Simulation summary

Formula & Space group & System & Theory & Remark & Calculated smallest direct gap [eV] \\
\hline
ordered Sc0.75Ga0.25N & Cmmm, #65 & -1.5% (010) biaxial strain & r2SCAN & - & 0.885 \\
ordered Cd0.5Zn0.5S & P3m1, #156 & - & HLE16 & - & 2.877 \\
InGaSe2 & P3m1 & at 1.5 GPa & HSE06+D3 & - & 1.269 \\
ordered Mg0.75Zn0.25O & Pmmm, #47 & - & DD-r2SCANH & - & 6.943 \\
Bi2ScNaO6 & R3, #146 & - & DD-RSH-CAM & - & 2.299 \\
GaAuSe2 & I-42d, #122 & - & HSE06 & - & 0.252 \\
AlInBP3 & Cm, #8 & - & PBE0 & - & 2.131 \\
AlGa2Y2N5 & R3m, #160 & - & PBEsol & - & 1.661 \\
GaAl5P6 & C222 & - & HSE06 & - & 2.303 \\
Al2MgSe4 & R-3m, #166 & keeping the MgAl2S4 lattice & r2SCAN+D3(BJ) & - & 2.475 \\
Zn2Sn2Se3Te & C2, #5 & - & vdW-DF & doubtful: it relaxed to a cell whose proportions differ from the given one's by over 8% & 1.448 \\
NaO & P63/mmc & at 4.5 GPa & LC-ωPBE & - & 10.06 \\